Computed values

Within LC-ωPBE-D3(BJ)/SMD//B3LYP-D4 with no outer waters, the aqueous complexation reaction [Co(H2O)6]³⁺ + H2PO4⁻ = [Co(H2PO4)(H2O)5]²⁺ + H2O (ligand, in any protonation state: phosphate) (remark: the same calculation in ωB97M-V/SMD missed its lab check; the method's mean absolute error on like measurements is 8.8 log units) is found to have a log10 of the complex formation constant at 25 °C of 12.5. Within r²SCAN-D4/SMD//B3LYP-D4 with no outer waters, the formation of [SnCl6]²⁻ from [SnCl5(H2O)]⁻ and Cl⁻ with loss of H2O in aqueous solution (remark: the same calculation in ωB97M-V/SMD missed its lab check; the method's mean absolute error on like measurements is 8.8 log units) is found to have a log10 of the complex formation constant at 25 °C of 5.5. the aqueous equilibrium [Sr(H2O)9]²⁺ + F⁻ ⇌ [SrF(H2O)7]⁺ + 2 H2O was studied in ωB97M-V/C-PCM//B3LYP-D4 with no outer waters (remark: the same calculation in ωB97M-V/SMD missed its lab check), where its log10 of the complex formation constant at 25 °C equals 10.6. [Al(H3SiO4)(H2O)5]²⁺ + H3SiO4⁻ = [Al(H3SiO4)2(H2O)4]⁺ + H2O (aqueous) (ligand, in any protonation state: silicate) was studied in ωB97M-V/SMD//B3LYP-D4 with no outer waters (remark: this method missed its lab check; the method's mean absolute error on like measurements is 8.1 log units), where its log10 of the complex formation constant at 25 °C equals 16.9 and its standard Gibbs energy of reaction (Δ_rG°) at 25 °C equals -96.3 kJ mol⁻¹. Within ωB97M-V/SMD//B3LYP-D4 with 12 explicit outer waters, the aqueous complexation reaction [Au(H2O)4]³⁺ + C2H2N3⁻ = [Au(C2H3N3)(OH)(H2O)2]²⁺ + H2O (ligand, in any protonation state: 1,2,4-triazole) (remark: this method missed its lab check; the method's mean absolute error on like measurements is 1.8 log units) is found to have a log10 of the complex formation constant at 25 °C of 21.3 and a standard Gibbs energy of reaction (Δ_rG°) at 25 °C of -121.6 kJ mol⁻¹. CH4N2O binding to [Cu(H2O)6]²⁺ in water (giving [Cu(CH4N2O)(H2O)5]²⁺ + H2O) (ligand, in any protonation state: urea) was studied in LC-ωPBE-D3(BJ)/SMD//B3LYP-D4 with no outer waters (remark: the same calculation in ωB97M-V/SMD missed its lab check; the method's mean absolute error on like measurements is 8.8 log units), where its log10 of the complex formation constant at 25 °C equals 2.8. the aqueous equilibrium [Co(H2O)6]²⁺ + C6H5N3 ⇌ [Co(C6H5N3)(H2O)5]²⁺ + H2O (ligand, in any protonation state: benzotriazole) was studied in PBE0-D3(BJ)/SMD//B3LYP-D4 with no outer waters (remark: the same calculation in ωB97M-V/SMD missed its lab check; the method's mean absolute error on like measurements is 8.8 log units), where its log10 of the complex formation constant at 25 °C equals 1.1. Within DLPNO-CCSD(T)/CBS//B3LYP-D4 plus ωB97M-V/SMD solvation with no outer waters, the conversion of [Cu(C3H4N2)(OH)] to [Cu(C3H3N2)2]⁻ in water by uptake of one C3H3N2⁻ anion and loss of H2O (ligand, in any protonation state: pyrazole) (remark: the same calculation in ωB97M-V/SMD missed its lab check; the method's mean absolute error on like measurements is 9.5 log units) is found to have a log10 of the complex formation constant at 25 °C of 9.4. the aqueous equilibrium [ZnCl2(H2O)2] + Cl⁻ ⇌ [ZnCl3(H2O)]⁻ + H2O was studied in ωB97M-V/SMD//B3LYP-D4 with no outer waters (remark: this method missed its lab check; the method's mean absolute error on like measurements is 8.1 log units), where its log10 of the complex formation constant at 25 °C equals 8.4 and its standard Gibbs energy of reaction (Δ_rG°) at 25 °C equals -47.9 kJ mol⁻¹. Within ωB97M-V/C-PCM//B3LYP-D4 with no outer waters, the reaction [Ga(H2O)6]³⁺ + Cl⁻ ⇌ [GaCl(H2O)5]²⁺ + H2O in aqueous solution (remark: the same calculation in ωB97M-V/SMD missed its lab check) is found to have a log10 of the complex formation constant at 25 °C of 14.2. the aqueous complexation reaction [In(H2O)6]³⁺ + C2H2N3⁻ = [In(C2H3N3)(OH)(H2O)4]²⁺ + H2O (ligand, in any protonation state: 1,2,4-triazole) was studied in PBE0-D3(BJ)/SMD//B3LYP-D4 with 12 explicit outer waters (remark: the same calculation in ωB97M-V/SMD missed its lab check; the method's mean absolute error on like measurements is 2.2 log units), where its log10 of the complex formation constant at 25 °C equals 7.4. Within ωB97M-V/C-PCM//B3LYP-D4 with no outer waters, the aqueous complexation reaction [Co(NH3)5(H2O)]3+ + NH3 = [Co(NH3)6]3+ + H2O (remark: the same calculation in ωB97M-V/SMD missed its lab check) is found to have a log10 of the complex formation constant at 25 °C of 8.4. Within ωB97M-V/SMD//B3LYP-D4 with 12 explicit outer waters, [Cu(H2O)6]²⁺ + CH3O3S⁻ = [Cu(CH3O3S)(H2O)5]⁺ + H2O (aqueous) (ligand, in any protonation state: methanesulfonate) (remark: this method missed its lab check; the method's mean absolute error on like measurements is 1.8 log units) is found to have a log10 of the complex formation constant at 25 °C of 2.8 and a standard Gibbs energy of reaction (Δ_rG°) at 25 °C of -16.0 kJ mol⁻¹. the aqueous equilibrium [MoCl(H2O)5]²⁺ + Cl⁻ ⇌ [MoCl2(H2O)4]⁺ + H2O was studied in ωB97M-V/C-PCM//B3LYP-D4 with no outer waters (remark: the same calculation in ωB97M-V/SMD missed its lab check), where its log10 of the complex formation constant at 25 °C equals 14.2. Within ωB97M-V/SMD//B3LYP-D4 with no outer waters, the aqueous equilibrium [Cr(H2O)6]³⁺ + HPO4²⁻ ⇌ [Cr(HPO4)(H2O)5]⁺ + H2O (ligand, in any protonation state: phosphate) (remark: this method missed its lab check; the method's mean absolute error on like measurements is 8.1 log units) is found to have a log10 of the complex formation constant at 25 °C of 25.4 and a standard Gibbs energy of reaction (Δ_rG°) at 25 °C of -145.3 kJ mol⁻¹. the aqueous equilibrium [Cu(H2O)6]²⁺ + C2H4O7P2⁴⁻ ⇌ [Cu(C2H5O7P2)(OH)(H2O)2]²⁻ + 3 H2O (ligand, in any protonation state: 1-hydroxyethane-1,1-diphosphonate) was studied in LC-ωPBE-D3(BJ)/SMD//B3LYP-D4 with no outer waters (remark: the same calculation in ωB97M-V/SMD missed its lab check; the method's mean absolute error on like measurements is 8.8 log units), where its log10 of the complex formation constant at 25 °C equals 37.0.